First-principles data

Compound, Symmetry, Method, Calculated band gap E_g [eV]
Ba3 N8 O6 P6, #147, DFT-HSE06, 6.02